Simulation summary

| Compound | Case | Functional | Remark | Energy of the initial state relative to the neutral site alone and a free H atom [eV] | Energy of the transition state relative to the neutral site alone and a free H atom [eV] |
|---|---|---|---|---|---|
| single oxygen vacancy near the interface between (100)-oriented orthorhombic Hf0.5Zr0.5O2 and the amorphous SiO2 beneath it | 1.8 Å into the amorphous SiO2 from interface 1, total charge 0, reaction: Si-Si + a free H atom → Si• + H-Si, or a bridge of H | HSE06 hybrid DFT | one path at one site in one model; an end point may not be fully relaxed; may include a change elsewhere in the stack; not checked against measurements | 0.08 | 0.14 |